Relaxed structures from a DFT study of these cases:
- an N dangling bond (backed by three Ga) with added OH near the interface of Si3N4 on the polar faces of GaN
- an N dangling bond (backed by three Ga) near the interface of Si3N4 on the polar faces of GaN

They can include metastable forms and reference structures, such as a clean host or a free molecule. Learned potentials proposed many of the starting structures, and made any amorphous part.

A periodic cell (Ga75H21N146OSi50), relaxed in r2SCAN:
293
Lattice="11.4786 0 0 -0.4415 11.4701 0 -0.2932 -0.2245 23.9293" pbc="T T T"
H 7.167 10.261 0.019
N 10.148 1.232 0.433
N 0.039 6.621 0.536
N 9.173 4.414 0.69
N 1.672 0.425 0.84
N 6.983 1.96 0.803
N 3.83 2.707 0.841
N 0.756 3.564 0.835
N 6.121 4.979 0.775
N 2.146 8.855 0.835
N 10.52 9.632 0.763
N 4.296 11.085 0.78
N 3.05 5.772 0.878
N 5.23 8.083 0.948
N 8.227 7.326 0.992
N 7.394 10.376 1
Ga 8.729 2.496 1.246
Ga 10.107 7.823 1.282
Ga 9.208 10.964 1.3
Ga 0.391 1.675 1.354
Ga 5.679 3.169 1.408
Ga 10.943 4.871 1.419
Ga 4.744 6.257 1.432
Ga 1.777 7.026 1.374
Ga 0.82 10.177 1.385
Ga 6.52 0.267 1.452
Ga 3.36 0.895 1.451
Ga 2.576 4.08 1.468
Ga 7.822 5.513 1.521
Ga 3.887 9.342 1.505
Ga 6.947 8.618 1.636
N 0.341 1.736 3.333
N 8.784 2.499 3.269
N 10.953 4.825 3.34
N 10.068 7.833 3.268
N 9.197 10.932 3.285
N 6.517 0.193 3.404
N 3.457 0.941 3.403
N 5.638 3.254 3.372
N 2.556 3.995 3.411
N 7.856 5.525 3.43
N 4.798 6.31 3.404
N 1.673 7.086 3.357
N 3.885 9.364 3.425
N 0.79 10.116 3.358
N 6.975 8.617 3.525
Ga 1.663 0.443 3.985
Ga 10.078 1.228 3.986
Ga 6.998 1.994 3.961
Ga 3.885 2.726 4.03
Ga 0.789 3.503 3.998
Ga 9.204 4.252 4
Ga 6.076 5.018 4.044
Ga 3.005 5.8 3.989
Ga -0.079 6.601 4.003
Ga 8.331 7.325 4.028
Ga 2.098 8.859 4.027
Ga 10.503 9.633 3.957
Ga 7.44 10.434 4.026
Ga 5.196 8.078 4.082
Ga 4.327 11.155 4.062
N 6.995 1.984 5.934
N 9.205 4.265 5.947
N 10.51 9.639 5.924
N 1.672 0.452 5.959
N 10.081 1.216 5.953
N 3.888 2.737 5.981
N 0.796 3.505 5.954
N 6.097 5.026 5.981
N 3.005 5.8 5.954
N -0.084 6.58 5.954
N 8.33 7.338 5.967
N 5.206 8.091 6.011
N 2.113 8.872 5.974
N 7.441 10.415 5.973
N 4.329 11.156 6.005
Ga 6.545 0.208 6.607
Ga 3.43 0.96 6.624
Ga 0.366 1.727 6.623
Ga 8.752 2.483 6.591
Ga 5.659 3.235 6.601
Ga 2.563 4.018 6.603
Ga 10.97 4.785 6.593
Ga 7.871 5.545 6.57
Ga 4.765 6.293 6.612
Ga 1.694 7.081 6.593
Ga 10.089 7.873 6.604
Ga 6.989 8.621 6.58
Ga 3.876 9.37 6.62
Ga 0.789 10.146 6.617
Ga 9.206 10.906 6.612
N 8.75 2.492 8.543
N 10.985 4.788 8.545
N 7.871 5.561 8.506
N 1.706 7.085 8.535
N 6.987 8.624 8.524
N 6.537 0.192 8.567
N 3.434 0.963 8.579
N 0.379 1.725 8.597
N 5.657 3.231 8.55
N 2.568 4.015 8.561
N 4.777 6.284 8.556
N 10.1 7.902 8.552
N 3.88 9.355 8.558
N 0.805 10.146 8.59
N 9.207 10.906 8.572
Ga 9.197 4.297 9.13
Ga -0.063 6.598 9.141
Ga 8.325 7.351 9.123
Ga 5.224 8.08 9.143
Ga 10.078 1.224 9.198
Ga 6.985 1.975 9.194
Ga 3.887 2.746 9.22
Ga 0.824 3.51 9.244
Ga 6.119 5.013 9.161
Ga 3.002 5.797 9.202
Ga 2.122 8.856 9.223
Ga 7.435 10.394 9.189
Ga 4.307 11.139 9.181
Ga 1.696 0.439 9.285
Ga 10.537 9.676 9.286
N 8.341 7.374 11.037
N 10.059 1.24 11.138
N 9.194 4.338 11.054
N 6.136 4.982 11.112
N 3 5.8 11.146
N -0.063 6.633 11.059
N 5.241 8.045 11.079
N 4.271 11.092 11.116
N 6.989 1.958 11.16
N 3.89 2.754 11.174
N 0.823 3.524 11.241
N 2.14 8.83 11.18
N 7.425 10.392 11.157
N 1.711 0.425 11.267
N 10.549 9.74 11.318
Ga 6.472 0.152 11.716
Ga 8.77 2.563 11.7
Ga 10.956 4.865 11.654
Ga 7.867 5.62 11.718
Ga 4.792 6.25 11.705
Ga 10.088 7.895 11.732
Ga 6.995 8.585 11.703
Ga 5.663 3.215 11.776
Ga 1.672 7.049 11.817
Ga 3.927 9.28 11.751
Ga 3.484 0.961 11.868
Ga 0.346 1.709 11.855
Ga 2.6 4.05 11.925
Ga 9.123 10.998 11.869
Ga 0.925 10.101 12.01
H 3.757 1.115 13.446
H 0.202 1.518 13.393
N 6.105 -0.01 13.548
N 8.947 2.949 13.551
N 10.794 5.198 13.586
N 8.082 5.773 13.634
N 5.014 6.1 13.6
N 9.999 7.817 13.629
N 6.986 8.28 13.593
N 1.405 7.122 13.74
N 4.061 8.677 13.743
N 2.956 4.27 13.797
N 9.03 -0.011 13.931
N 5.582 3.129 13.864
H -0.012 4.534 14.003
N 1.571 9.81 13.957
H 6.555 3.378 14.082
Si 9.151 4.57 14.083
Si 8.403 7.416 14.148
H 4.265 9.615 14.124
Si 5.499 7.607 14.194
Si -0.215 6.834 14.264
H 0.451 2.658 14.449
Si 4.561 4.645 14.354
Si 2.387 8.331 14.481
H 9.328 10.961 14.479
Si 5.603 1.324 14.575
Si 6.964 11.167 14.615
Si 8.839 1.71 14.71
N 0.556 3.396 15.151
Si 0.902 10.596 15.248
N 7.261 1.367 15.277
Si 2.181 3.9 15.265
N 1.528 0.803 15.5
N 10.677 10.643 15.673
N 3.375 2.733 15.845
N 9.207 4.325 15.75
N 4.661 0.452 15.901
N 10.101 1.833 15.907
N 5.7 7.642 15.905
N 8.475 7.852 15.856
N 6.596 10.167 15.925
N -0.38 6.785 16.013
N 4.718 4.827 16.084
Si 10.618 3.457 16.172
N 2.81 8.037 16.17
Si -0.095 0.804 16.276
Si 3.027 1.171 16.276
H 9.048 5.115 16.361
N 1.964 5.251 16.391
Si 7.045 8.581 16.439
Si 9.813 7.581 16.897
Si 4.382 7.921 16.901
N 1.297 10.027 16.892
Si 5.278 10.86 16.915
Si 4.547 3.336 16.977
H 6.433 2.057 17.061
Si 0.514 5.749 17.147
Si 3.457 5.388 17.2
Si -0.355 10.197 17.294
N 4.257 9.572 17.528
N 11.083 4.207 17.61
Si 2.519 9.165 17.599
N 5.705 2.358 17.716
N 2.602 1.343 17.925
H 6.819 6.057 17.87
N 10.312 8.915 17.935
N -0.136 0.316 18
N 9.41 6.432 18.092
N 4.074 6.692 18.1
N 6.861 0.119 18.164
N 3.504 3.995 18.194
N 7.102 8.763 18.151
H 2.056 0.602 18.338
N 0.628 6.746 18.58
H 8.748 2.142 18.657
Si 7.945 5.995 18.815
Si 2.687 2.721 18.933
Si 7.385 10.361 18.864
Si 5.92 1.274 19.148
N 9.653 2.206 19.116
Si 10.076 3.885 19.053
N 2.121 8.848 19.335
Si 10.373 0.686 19.415
N 8.372 4.429 19.35
Si 10.593 6.505 19.364
N 8.99 10.671 19.499
Si 10.129 9.298 19.639
Si 6.523 8.13 19.721
Si 4.297 6.267 19.823
N 4.987 -0.073 19.95
Si 1.627 7.263 19.938
N 1.318 3.019 19.965
N 3.837 2.289 20.11
N 10.955 4.973 20.07
N 5.442 4.89 20.158
N 2.585 5.853 20.268
N 7.526 6.877 20.269
N 9.938 7.768 20.308
N 4.916 7.92 20.268
N 6.65 9.766 20.305
N 6.418 2.464 20.369
Si 7.127 4.032 20.444
N 2.155 0.314 20.51
Si 1.15 4.646 20.61
N -0.015 9.892 20.598
Si 1.732 10.059 20.584
Si 3.788 0.734 20.796
Si 4.911 3.359 20.761
Si 4.794 9.733 20.798
N 10.995 0.944 21.134
Si 1.141 1.593 21.056
H -0.374 10.704 21.115
Si 8.748 7.372 21.464
H 0.19 8.228 21.521
N 0.736 7.368 21.561
N 3.156 9.867 21.677
Si 7.279 10.172 21.88
N 8.354 0.35 22.113
N 7.362 4.314 22.174
N 0.806 4.823 22.319
N 9.595 6.036 22.349
N 8.296 8.847 22.254
H 7.548 0.902 22.43
N 4.53 3.614 22.418
N 5.555 10.156 22.399
N 4.082 0.929 22.474
Si 9.807 1.289 22.491
N 1.679 2.292 22.541
N 10.123 3.056 22.522
H 5.344 6.082 22.531
Si -0.128 6.231 22.642
Si 8.964 4.426 22.842
Si 5.778 4.745 22.948
Si 3.435 2.398 23.047
Si 0.389 3.354 23.042
Si 4.061 10.82 22.959
H 7.628 7.975 23.129
O 7.307 7.053 23.598
H 1.918 8.626 23.743
H 10.171 9.419 23.67
H 5.031 7.89 23.861

A periodic cell (Ga75H21N146OSi50, charge +1, net moment 1 μB), relaxed in r2SCAN:
293
Lattice="11.4786 0 0 -0.4415 11.4701 0 -0.2932 -0.2245 23.9293" pbc="T T T"
N 10.166 1.23 0.425
N 0.08 6.615 0.533
N 9.19 4.392 0.697
N 8.281 7.334 0.713
N 1.692 0.418 0.835
N 6.994 1.959 0.786
N 3.845 2.704 0.835
N 0.776 3.557 0.839
N 6.137 4.978 0.751
N 2.173 8.853 0.838
N 10.566 9.643 0.759
N 4.305 11.085 0.781
N 3.068 5.766 0.856
N 5.259 8.068 0.87
N 7.426 10.396 0.962
Ga 10.154 7.813 1.25
Ga 8.732 2.492 1.261
Ga 9.241 10.987 1.312
Ga 6.532 0.271 1.45
Ga 0.414 1.67 1.358
Ga 5.697 3.169 1.404
Ga 10.961 4.858 1.424
Ga 7.846 5.553 1.446
Ga 4.761 6.251 1.409
Ga 1.81 7.023 1.378
Ga 0.868 10.18 1.43
Ga 3.374 0.898 1.462
Ga 2.596 4.08 1.471
Ga 7 8.593 1.492
Ga 3.927 9.329 1.491
N 10.085 7.833 3.222
N 0.357 1.732 3.331
N 8.796 2.494 3.266
N 10.97 4.823 3.335
N 9.22 10.931 3.274
N 6.535 0.187 3.392
N 3.473 0.94 3.406
N 5.657 3.252 3.362
N 2.573 3.995 3.407
N 7.875 5.545 3.361
N 4.815 6.308 3.376
N 1.694 7.084 3.351
N 7.011 8.598 3.403
N 3.914 9.356 3.406
N 0.819 10.114 3.377
Ga 1.682 0.447 4.001
Ga 10.093 1.23 3.991
Ga 7.012 1.988 3.962
Ga 3.904 2.728 4.031
Ga 0.806 3.501 4.001
Ga 9.211 4.261 3.977
Ga 6.101 5.022 4.016
Ga 3.026 5.799 3.989
Ga -0.06 6.599 3.992
Ga 8.348 7.327 3.995
Ga 5.238 8.074 4.042
Ga 2.13 8.851 4.03
Ga 10.524 9.629 3.951
Ga 7.455 10.411 3.987
Ga 4.345 11.149 4.056
N 10.091 1.214 5.949
N 7.005 1.979 5.927
N 9.211 4.268 5.925
N 3.019 5.799 5.948
N -0.074 6.581 5.94
N 8.342 7.338 5.934
N 10.523 9.634 5.912
N 7.452 10.402 5.938
N 1.685 0.451 5.965
N 3.901 2.736 5.978
N 0.806 3.504 5.952
N 6.114 5.026 5.955
N 5.23 8.089 5.976
N 2.131 8.868 5.971
N 4.341 11.152 5.996
Ga 6.56 0.199 6.594
Ga 3.445 0.959 6.625
Ga 0.376 1.726 6.628
Ga 8.761 2.486 6.584
Ga 5.672 3.237 6.593
Ga 2.575 4.017 6.603
Ga 10.976 4.786 6.584
Ga 7.882 5.548 6.558
Ga 4.783 6.295 6.597
Ga 1.705 7.078 6.591
Ga 10.098 7.87 6.596
Ga 7.004 8.616 6.571
Ga 3.897 9.362 6.611
Ga 0.804 10.142 6.617
Ga 9.213 10.9 6.6
N 8.755 2.492 8.536
N 5.663 3.232 8.543
N 10.986 4.788 8.537
N 7.877 5.562 8.495
N 4.784 6.285 8.544
N 1.709 7.082 8.533
N 10.103 7.898 8.545
N 6.994 8.619 8.513
N 3.889 9.349 8.55
N 6.546 0.186 8.555
N 3.442 0.961 8.578
N 0.385 1.723 8.598
N 2.572 4.014 8.559
N 0.811 10.143 8.59
N 9.211 10.902 8.561
Ga 9.2 4.296 9.128
Ga -0.061 6.596 9.142
Ga 8.33 7.349 9.124
Ga 5.232 8.077 9.142
Ga 10.081 1.221 9.194
Ga 6.989 1.972 9.187
Ga 3.893 2.746 9.217
Ga 0.826 3.511 9.241
Ga 6.125 5.013 9.155
Ga 3.007 5.797 9.199
Ga 2.128 8.852 9.223
Ga 7.441 10.389 9.184
Ga 4.315 11.134 9.172
Ga 1.703 0.437 9.285
Ga 10.54 9.672 9.282
N 8.339 7.372 11.041
N 10.058 1.237 11.135
N 9.19 4.335 11.054
N 6.135 4.982 11.107
N 2.996 5.799 11.146
N -0.07 6.631 11.064
N 5.242 8.043 11.08
N 4.271 11.088 11.109
N 6.987 1.953 11.157
N 3.888 2.755 11.174
N 0.817 3.525 11.24
N 2.138 8.826 11.184
N 7.426 10.385 11.153
N 1.715 0.425 11.275
N 10.548 9.736 11.319
Ga 6.473 0.145 11.709
Ga 8.768 2.558 11.699
Ga 10.95 4.864 11.659
Ga 7.863 5.618 11.718
Ga 4.79 6.247 11.704
Ga 10.083 7.893 11.742
Ga 6.994 8.582 11.712
Ga 3.926 9.277 11.75
Ga 5.663 3.215 11.773
Ga 1.665 7.044 11.824
Ga 3.491 0.961 11.856
Ga 0.344 1.709 11.855
Ga 2.592 4.049 11.922
Ga 9.121 10.994 11.864
Ga 0.921 10.099 12.01
H 3.816 1.128 13.448
H 0.199 1.524 13.394
N 6.09 -0.04 13.54
N 8.938 2.939 13.555
N 10.778 5.194 13.599
N 8.068 5.768 13.64
N 4.999 6.094 13.603
N 9.983 7.817 13.646
N 6.976 8.275 13.609
N 2.927 4.27 13.802
N 1.385 7.114 13.754
N 4.045 8.669 13.752
N 9.013 -0.018 13.937
N 5.56 3.127 13.862
H -0.029 4.529 14.01
N 1.546 9.802 13.973
H 6.53 3.373 14.095
Si 9.133 4.561 14.086
H 4.25 9.61 14.125
Si 8.39 7.406 14.164
Si 5.484 7.599 14.199
Si 4.537 4.64 14.35
Si -0.237 6.83 14.28
Si 5.561 1.303 14.543
H 0.42 2.649 14.464
Si 2.37 8.325 14.485
H 9.306 10.95 14.484
Si 6.945 11.156 14.614
Si 8.811 1.7 14.712
N 0.527 3.384 15.17
N 7.226 1.355 15.265
Si 2.15 3.896 15.269
Si 0.861 10.571 15.266
N 1.488 0.78 15.511
N 10.637 10.617 15.713
N 3.339 2.724 15.848
N 9.176 4.314 15.756
N 4.629 0.436 15.89
N 10.067 1.82 15.927
N 5.686 7.63 15.917
N 8.457 7.829 15.889
N 6.58 10.158 15.934
N -0.416 6.78 16.043
N 4.686 4.823 16.084
Si 10.586 3.446 16.184
N 2.791 8.029 16.179
Si -0.13 0.786 16.291
Si 2.996 1.157 16.267
H 8.998 5.104 16.359
N 1.929 5.244 16.411
Si 7.027 8.573 16.45
Si 9.788 7.571 16.943
Si 4.364 7.912 16.902
N 1.261 10.004 16.913
Si 5.249 10.853 16.901
H 6.399 2.042 17.045
Si 4.518 3.329 16.966
Si 3.431 5.381 17.203
Si 0.475 5.74 17.163
Si -0.385 10.184 17.333
N 4.241 9.563 17.532
N 11.043 4.209 17.624
Si 2.505 9.16 17.596
N 5.676 2.348 17.704
N 2.58 1.322 17.921
N -0.156 0.308 18.025
H 6.778 6.128 18.031
N 10.28 8.904 18.004
N 4.052 6.685 18.108
N 6.824 0.116 18.16
N 3.487 3.987 18.199
N 9.392 6.467 18.193
N 7.097 8.764 18.172
H 2.017 0.59 18.327
H 8.749 2.135 18.625
N 0.582 6.735 18.607
Si 2.671 2.702 18.92
Si 7.942 6.014 18.922
Si 7.359 10.378 18.858
Si 5.871 1.265 19.132
N 9.627 2.206 19.134
Si 10.065 3.88 19.068
N 2.106 8.84 19.34
Si 10.354 0.691 19.431
N 8.366 4.436 19.394
Si 10.582 6.49 19.467
N 8.954 10.688 19.516
Si 6.521 8.166 19.74
Si 10.05 9.303 19.688
Si 4.297 6.256 19.82
N 4.951 -0.104 19.941
Si 1.621 7.248 19.902
N 1.317 2.998 19.971
N 3.84 2.264 20.081
N 10.956 4.939 20.103
N 5.454 4.887 20.159
N 2.58 5.854 20.275
N 4.921 7.914 20.277
N 6.651 9.79 20.322
N 6.397 2.434 20.36
N 7.563 6.965 20.384
N 9.793 7.746 20.448
N 2.126 0.286 20.509
Si 7.134 3.969 20.462
Si 1.161 4.622 20.619
N -0.058 9.837 20.641
Si 1.71 10.035 20.594
Si 4.897 3.351 20.744
Si 3.762 0.719 20.785
Si 4.76 9.731 20.802
N 10.981 0.922 21.143
Si 1.126 1.573 21.062
H -0.418 10.64 21.179
N 0.617 7.322 21.472
H 0.157 8.232 21.514
N 3.127 9.837 21.695
Si 8.545 7.303 21.853
Si 7.213 10.327 21.866
N 8.3 0.47 22.106
N 7.377 4.26 22.177
N 0.846 4.809 22.328
N 8.392 9.096 22.254
H 7.518 1.059 22.417
N 4.522 3.602 22.4
N 9.64 5.969 22.389
N 5.526 10.195 22.387
N 4.059 0.92 22.459
Si 9.808 1.303 22.502
N 1.678 2.27 22.541
N 10.151 3.048 22.526
H 5.353 6.057 22.506
Si -0.119 6.184 22.657
Si 8.983 4.378 22.86
Si 5.784 4.724 22.932
Si 3.432 2.391 23.046
Si 4.03 10.825 22.968
Si 0.409 3.342 23.051
O 7.473 6.945 23.25
H 8.595 9.152 23.244
H 1.94 8.646 23.747
H 10.39 9.509 23.679
H 5.003 7.862 23.778
H 6.873 10.113 23.914

A periodic cell (Ga75H21N146OSi50), relaxed in r2SCAN:
293
Lattice="11.4786 0 0 -0.4415 11.4701 0 -0.2932 -0.2245 23.9293" pbc="T T T"
N 10.163 1.231 0.423
N 0.084 6.61 0.537
N 9.192 4.395 0.692
N 8.288 7.338 0.693
N 1.691 0.42 0.845
N 6.993 1.962 0.797
N 3.843 2.707 0.838
N 0.775 3.558 0.837
N 6.14 4.983 0.751
N 2.175 8.853 0.834
N 10.566 9.643 0.752
N 4.306 11.088 0.781
N 3.069 5.767 0.869
N 5.26 8.069 0.866
N 7.425 10.398 0.958
Ga 8.736 2.499 1.246
Ga 10.151 7.808 1.229
Ga 0.41 1.673 1.35
Ga 9.24 10.986 1.299
Ga 6.532 0.271 1.443
Ga 5.696 3.176 1.397
Ga 10.962 4.865 1.413
Ga 7.853 5.564 1.431
Ga 4.765 6.252 1.402
Ga 1.807 7.025 1.373
Ga 0.865 10.177 1.417
Ga 3.376 0.9 1.457
Ga 2.592 4.079 1.466
Ga 7.009 8.589 1.474
Ga 3.928 9.331 1.482
N 10.085 7.833 3.216
N 0.356 1.733 3.33
N 8.797 2.496 3.264
N 10.97 4.823 3.332
N 9.22 10.931 3.269
N 6.535 0.187 3.391
N 3.474 0.941 3.406
N 5.655 3.254 3.361
N 2.572 3.995 3.408
N 7.876 5.547 3.356
N 4.816 6.31 3.376
N 1.694 7.085 3.352
N 7.012 8.598 3.395
N 3.914 9.356 3.402
N 0.818 10.113 3.373
Ga 10.522 9.627 3.942
Ga 1.681 0.447 3.991
Ga 10.092 1.23 3.983
Ga 7.012 1.989 3.952
Ga 3.904 2.729 4.027
Ga 0.804 3.502 3.995
Ga 9.211 4.262 3.969
Ga 6.103 5.024 4.009
Ga 3.026 5.8 3.981
Ga -0.062 6.601 3.985
Ga 8.35 7.328 3.986
Ga 5.24 8.075 4.034
Ga 2.13 8.852 4.024
Ga 7.455 10.41 3.977
Ga 4.345 11.149 4.051
N 10.089 1.213 5.947
N 7.004 1.979 5.924
N 9.21 4.268 5.922
N 3.019 5.799 5.945
N -0.075 6.581 5.938
N 8.341 7.338 5.93
N 10.522 9.633 5.909
N 7.452 10.401 5.934
N 1.683 0.45 5.961
N 3.899 2.736 5.977
N 0.805 3.504 5.951
N 6.113 5.026 5.952
N 5.23 8.089 5.972
N 2.13 8.868 5.969
N 4.341 11.151 5.994
Ga 6.56 0.198 6.589
Ga 3.444 0.958 6.621
Ga 0.374 1.725 6.623
Ga 8.76 2.485 6.579
Ga 5.672 3.237 6.589
Ga 2.573 4.017 6.599
Ga 10.974 4.786 6.581
Ga 7.882 5.548 6.554
Ga 4.783 6.295 6.592
Ga 1.704 7.078 6.587
Ga 10.097 7.87 6.592
Ga 7.003 8.616 6.567
Ga 3.896 9.361 6.608
Ga 0.802 10.141 6.611
Ga 9.212 10.899 6.596
N 8.754 2.49 8.533
N 5.661 3.23 8.541
N 10.985 4.786 8.535
N 7.875 5.56 8.493
N 4.782 6.283 8.541
N 1.707 7.081 8.531
N 10.102 7.897 8.543
N 6.992 8.618 8.511
N 3.886 9.347 8.548
N 6.544 0.185 8.553
N 3.44 0.959 8.576
N 0.382 1.722 8.595
N 2.57 4.013 8.558
N 0.808 10.14 8.586
N 9.209 10.9 8.559
Ga 9.199 4.295 9.128
Ga -0.063 6.594 9.142
Ga 8.329 7.347 9.123
Ga 5.23 8.075 9.141
Ga 10.079 1.219 9.193
Ga 6.987 1.971 9.186
Ga 3.89 2.745 9.217
Ga 0.824 3.51 9.241
Ga 6.123 5.011 9.155
Ga 3.005 5.795 9.199
Ga 2.126 8.851 9.223
Ga 7.439 10.388 9.185
Ga 4.314 11.133 9.173
Ga 1.699 0.434 9.282
Ga 10.538 9.671 9.284
N 8.337 7.369 11.038
N 10.054 1.234 11.134
N 9.189 4.333 11.053
N 6.133 4.979 11.107
N 2.994 5.797 11.146
N -0.071 6.628 11.063
N 5.239 8.04 11.078
N 4.269 11.085 11.109
N 6.984 1.952 11.155
N 3.885 2.752 11.173
N 0.815 3.522 11.239
N 2.135 8.825 11.184
N 7.423 10.384 11.154
N 1.708 0.419 11.266
N 10.545 9.733 11.32
Ga 6.469 0.145 11.715
Ga 8.765 2.557 11.702
Ga 10.949 4.862 11.665
Ga 7.862 5.616 11.723
Ga 4.787 6.245 11.707
Ga 10.081 7.889 11.746
Ga 6.991 8.578 11.712
Ga 5.659 3.211 11.776
Ga 1.662 7.043 11.829
Ga 3.923 9.274 11.754
Ga 3.482 0.956 11.86
Ga 0.342 1.705 11.854
Ga 2.59 4.047 11.928
Ga 9.118 10.992 11.871
Ga 0.918 10.097 12.02
H 3.758 1.105 13.442
H 0.2 1.515 13.391
N 6.094 -0.028 13.546
N 8.936 2.938 13.556
N 10.777 5.192 13.601
N 8.068 5.765 13.641
N 4.999 6.092 13.603
N 9.981 7.812 13.646
N 6.973 8.271 13.603
N 4.042 8.67 13.75
N 2.925 4.272 13.806
N 1.382 7.113 13.755
N 9.017 -0.024 13.938
N 5.56 3.122 13.866
H -0.032 4.525 14.018
N 1.539 9.799 13.978
H 6.53 3.373 14.093
Si 9.134 4.56 14.093
H 4.246 9.607 14.131
Si 8.388 7.407 14.171
Si 5.482 7.599 14.203
Si -0.238 6.828 14.294
Si 4.534 4.64 14.357
H 0.428 2.642 14.475
Si 2.365 8.323 14.493
H 9.311 10.947 14.491
Si 5.582 1.307 14.57
Si 6.949 11.151 14.622
Si 8.822 1.699 14.717
N 0.529 3.387 15.169
N 7.239 1.353 15.276
Si 2.15 3.901 15.28
Si 0.857 10.566 15.279
N 1.488 0.776 15.517
N 10.635 10.612 15.72
N 3.34 2.721 15.845
N 9.18 4.31 15.76
N 4.636 0.439 15.895
N 10.077 1.819 15.923
N 5.679 7.631 15.915
N 8.454 7.834 15.886
N 6.579 10.152 15.935
N -0.417 6.782 16.049
N 4.684 4.819 16.086
Si 10.592 3.446 16.193
N 2.788 8.027 16.179
Si -0.13 0.778 16.305
Si 2.996 1.156 16.273
H 8.999 5.092 16.377
N 1.925 5.247 16.42
Si 7.023 8.565 16.463
Si 4.36 7.912 16.908
N 1.257 9.998 16.92
Si 5.253 10.848 16.915
Si 4.516 3.324 16.973
Si 9.779 7.57 16.955
H 6.406 2.045 17.056
Si 3.428 5.38 17.212
Si 0.471 5.747 17.189
Si -0.392 10.173 17.349
N 4.233 9.563 17.532
N 11.047 4.205 17.629
Si 2.497 9.153 17.616
N 5.677 2.344 17.709
N 2.583 1.324 17.925
N -0.158 0.306 18.028
H 6.777 6.1 17.994
N 10.272 8.898 18.011
N 4.056 6.683 18.108
N 6.834 0.105 18.166
N 3.482 3.981 18.196
N 9.372 6.442 18.168
N 7.077 8.747 18.179
H 2.034 0.586 18.338
N 0.57 6.744 18.629
H 8.727 2.14 18.67
Si 2.664 2.704 18.93
Si 7.917 6.022 18.922
Si 7.366 10.354 18.87
Si 5.886 1.259 19.14
N 9.629 2.205 19.135
Si 10.053 3.889 19.075
Si 10.344 0.679 19.433
N 8.354 4.433 19.386
N 2.106 8.839 19.351
Si 10.537 6.523 19.47
N 8.956 10.674 19.526
Si 10.058 9.257 19.735
Si 4.28 6.261 19.83
Si 6.501 8.129 19.763
N 4.955 -0.092 19.943
Si 1.608 7.252 19.944
N 1.302 3.001 19.966
N 3.818 2.274 20.103
N 10.943 4.955 20.098
N 5.428 4.877 20.161
N 2.571 5.842 20.26
N 4.882 7.93 20.277
N 6.638 9.771 20.324
N 6.391 2.44 20.363
N 7.464 6.886 20.39
N 2.131 0.296 20.511
Si 7.119 3.99 20.458
N 9.822 7.745 20.452
Si 1.143 4.631 20.606
N -0.043 9.867 20.637
Si 1.7 10.041 20.6
Si 3.762 0.722 20.791
Si 4.889 3.349 20.752
Si 4.756 9.728 20.802
N 10.979 0.931 21.143
Si 1.125 1.578 21.057
H -0.396 10.683 21.152
H 0.162 8.197 21.527
N 0.732 7.351 21.562
Si 8.588 7.309 21.738
N 3.13 9.859 21.697
Si 7.215 10.324 21.857
N 8.297 0.475 22.096
N 7.378 4.257 22.178
N 8.385 9.096 22.232
N 0.851 4.804 22.323
H 7.511 1.075 22.367
N 4.528 3.606 22.412
N 9.659 5.97 22.381
N 5.528 10.202 22.39
N 4.064 0.929 22.467
Si 9.806 1.309 22.487
N 1.677 2.269 22.543
N 10.149 3.049 22.529
H 5.352 6.065 22.508
Si -0.094 6.199 22.644
Si 8.99 4.397 22.846
Si 5.793 4.733 22.925
Si 3.431 2.397 23.044
Si 0.407 3.344 23.043
Si 4.033 10.83 22.962
O 7.493 6.943 23.23
H 8.567 9.103 23.226
H 1.93 8.631 23.741
H 10.376 9.505 23.668
H 5.006 7.861 23.774
H 6.874 10.117 23.909
